{"formula": "Y4SiO8", "sg": "C2/m", "xc": "DFT-r2SCAN", "first-shell ⟨d⟩ at the Y site [Å]": 2.264}